Computed values

- reaction Ir(C2H4)2(acac)* → Ir(CH3C(O)CC(CH3)O)(C2H4)2* + H* on Ir(111) precovered with 15.5 Zn per nm², 1.61 nm² cell, acac: acetylacetonate: rev-vdW-DF2 (remark: this method missed its lab check on clean surfaces' barriers; the barrier may be far too high, as the path may not begin at the reactant's lowest pose) activation energy (E_a) relative to the adsorbed reactant state 1.54 eV, apparent activation energy relative to the gas-phase reactant 0.71 eV